[PBEsol] In2BAl2As5 (space group No. 160): density = 4.821 g/cm³, mean distance to the nearest neighbour = 2.381 Å, lattice constant a = 4.007 Å, lattice constant c = 49.72 Å, mean distance from the B site to its 4 nearest neighbours = 2.304 Å
[PBE] Cu, -0.8% (001) biaxial strain: density = 8.794 g/cm³, mean distance to the nearest neighbour = 2.554 Å, shortest distance from Cu to its first shell of neighbours = 2.554 Å, longest distance from Cu to its first shell of neighbours = 2.578 Å, strain normal to the (001) plane = 1.069 %; vs lab value: unstrained Cu (fc cubic, Fm-3m): density 8.96 g/cm³ (293 K)